DFT results

Calculations on (cyclopentadienyl)tris(dimethylamido)hafnium adsorbed on a full inhibitor layer of trimethoxy(phenyl)silane (bound by SiPh(OMe)3 + H* → SiC8H11O2* + CH4O; 2.5 per nm²), less one molecule per cell, on amorphous HfO2 with 6.7 OH per nm² (1.19 nm² cell, gas at 10 Pa) with transition-state theory on HSE06-D3(BJ)//r2SCAN+rVV10 (remark: not checked against measurements; one patch of a glass that a learned potential made; the reference layer relaxed to a lower form; with estimated vibrations) yield a log₁₀ of the equilibrium fractional surface coverage of the undissociated molecule at 250 °C, reactions excluded of -5.0.
Calculations on bis(diethylamino)silane adsorbed on a full inhibitor layer of aniline (bound by aniline → C6H6N* + ½ H2; 2.7 per nm²), less one molecule per cell, on pristine W(110) (cell footprint 1.48 nm², gas pressure set to 10 Pa) with transition-state theory on rev-vdW-DF2//r2SCAN+rVV10 (remark: not checked against measurements; with estimated vibrations) yield a log₁₀ of the equilibrium fractional surface coverage of the undissociated molecule at 250 °C, reactions excluded of 0.0.
Calculations on dicarbonyl(cyclopentadienyl)cobalt adsorbed on a full inhibitor layer of acetic acid (bound by AcOH + OH* → C2H3O2* + H2O; 0.7 per nm²) on methylated amorphous SiO2 (a model of SiOCH), with 2.8 Si-CH3 and 1.4 OH per nm² (1.45 nm² cell, gas at 10 Pa) with transition-state theory on HSE06-D3(BJ)//r2SCAN+rVV10 (remark: not checked against measurements; one patch of a glass that a learned potential made; the slab may have a lower form; with estimated vibrations) yield a log₁₀ of the equilibrium fractional surface coverage of the undissociated molecule at 250 °C, reactions excluded of -6.7.
Calculations on tetrakis(dimethylamido)hafnium adsorbed on a full inhibitor layer of aniline (bound by aniline → aniline*; 1.3 per nm²) on pristine Ir(111) (cell footprint 1.59 nm², gas pressure set to 10 Pa) with transition-state theory on optB88-vdW//r2SCAN+rVV10 (remark: not checked against measurements; with estimated vibrations) yield a log₁₀ of the equilibrium fractional surface coverage of the undissociated molecule at 250 °C, reactions excluded of -3.0.
With transition-state theory on HSE06-D3(BJ)//r2SCAN+rVV10, we obtain for tricarbonyl(trimethylenemethane)ruthenium adsorbed on OH/H-terminated Si0.5Ge0.5(100) (Si-OH and Ge-H on every dimer, alternating from side to side along the row) (cell footprint 1.22 nm², gas pressure set to 10 Pa) (remark: not checked against measurements; one random arrangement of the alloy) a log₁₀ of the equilibrium fractional surface coverage of the undissociated molecule at 250 °C, reactions excluded of -8.0.
Calculations on trimethylindium adsorbed on a full inhibitor layer of (dimethylamino)trimethylsilane (bound by SiMe3(NMe2) + H* → SiC3H9* + C2H7N; 2.7 per nm²), less one molecule per cell, on amorphous Al2O3 with 7.2 OH per nm² (1.11 nm² cell, gas at 10 Pa) with transition-state theory on HSE06-D3(BJ)//r2SCAN+rVV10 (remark: not checked against measurements; one patch of a glass that a learned potential made; the slab has a lower form; with estimated vibrations) yield a log₁₀ of the equilibrium fractional surface coverage of the undissociated molecule at 250 °C, reactions excluded of -2.9.
Calculations on Mo(CO)6 adsorbed on a full inhibitor layer of pyridine (bound by pyridine → C5H4N* + ½ H2; 4.5 per nm²) on TiN(100) (clean surface) (cell footprint 1.78 nm², gas pressure set to 10 Pa) with transition-state theory on r2SCAN+rVV10 (remark: not checked against measurements; its electronic state is in doubt; with estimated vibrations) yield a log₁₀ of the equilibrium fractional surface coverage of the undissociated molecule at 250 °C, reactions excluded of -9.0.
Calculations on HfCl4 adsorbed on a full inhibitor layer of bis(dimethylamino)dimethylsilane (bound by SiMe2(NMe2)2 → SiC4H12N* + C2H6N*; 1.3 per nm²), less one molecule per cell, on bare cubic TaN(100), distorted (1.54 nm² cell, gas at 10 Pa) with transition-state theory on r2SCAN+rVV10 (remark: not checked against measurements; its electronic state is in doubt; the ideal slab's distortion is peculiar to this cell; with estimated vibrations) yield a log₁₀ of the equilibrium fractional surface coverage of the undissociated molecule at 250 °C, reactions excluded of 0.0.
Calculations on HfCl4 adsorbed on a full inhibitor layer of (dimethylamino)trimethylsilane (bound by SiMe3(NMe2) → SiC5H14N* + ½ H2; 2.0 per nm²), less one molecule per cell, on bare tetragonal W2N(001), β-Mo2N-type (cell footprint 1.46 nm², gas pressure set to 10 Pa) with transition-state theory on optB88-vdW//r2SCAN+rVV10 (remark: not checked against measurements; its electronic state is in doubt; the slab has a lower form; with estimated vibrations) yield a log₁₀ of the equilibrium fractional surface coverage of the undissociated molecule at 250 °C, reactions excluded of 0.0.
With transition-state theory on optB88-vdW//r2SCAN+rVV10, we obtain for MoCl5 adsorbed on a full inhibitor layer of (dimethylamino)trimethylsilane (bound by SiMe3(NMe2) → SiC5H14N* + H*; 2.7 per nm²) on clean CoSi2(111) terminated by a Si-Co-Si trilayer (cell footprint 1.10 nm², gas pressure set to 10 Pa) (remark: not checked against measurements; the adsorbed precursor is ionized, so this holds only at about one per cell; with estimated vibrations) a log₁₀ of the equilibrium fractional surface coverage of the undissociated molecule at 400 °C, reactions excluded of -4.3.
With transition-state theory on r2SCAN+rVV10, we obtain for (2,4-dimethylpentadienyl)(ethylcyclopentadienyl)ruthenium adsorbed on a full inhibitor layer of aniline (bound by aniline → C6H6N* + ½ H2; 5.4 per nm²) on pristine Cu(111) (cell footprint 1.48 nm², gas pressure set to 10 Pa) (remark: not checked against measurements; with estimated vibrations) a log₁₀ of the equilibrium fractional surface coverage of the undissociated molecule at 250 °C, reactions excluded of -10.8.
Calculations on tricarbonyl(trimethylenemethane)ruthenium adsorbed on a full inhibitor layer of (dimethylamino)trimethylsilane (bound by SiMe3(NMe2) → SiC5H14N* + ½ H2; 1.9 per nm²) on pristine Ru(0001) (cell footprint 1.57 nm², gas pressure set to 10 Pa) with transition-state theory on rev-vdW-DF2//r2SCAN+rVV10 (remark: not checked against measurements; it binds more strongly between the inhibitors; with estimated vibrations) yield a log₁₀ of the equilibrium fractional surface coverage of the undissociated molecule at 250 °C, reactions excluded of -11.3.
Calculations on MoF6 adsorbed on a full inhibitor layer of butanal (bound by butanal → C4H7O* + ½ H2; 5.9 per nm²) on pristine Mo(110) (cell footprint 1.54 nm², gas pressure set to 10 Pa) with transition-state theory on r2SCAN+rVV10 (remark: not checked against measurements; each molecule is taken to wait as the bound ion; the adsorbed precursor is ionized, so this holds only at about one per cell; with estimated vibrations) yield a log₁₀ of the equilibrium fractional surface coverage of the undissociated molecule at 400 °C, reactions excluded of -0.1.
Calculations on tricarbonyl(trimethylenemethane)ruthenium adsorbed on NH2- and H-passivated Si(100)-(2×1) with one of each on every dimer and the NH2 groups lined up on a single side of the row (cell footprint 1.18 nm², gas pressure set to 10 Pa) with transition-state theory on HSE06-D3(BJ)//r2SCAN+rVV10 (remark: not checked against measurements) yield a log₁₀ of the equilibrium fractional surface coverage of the undissociated molecule at 250 °C, reactions excluded of -8.3.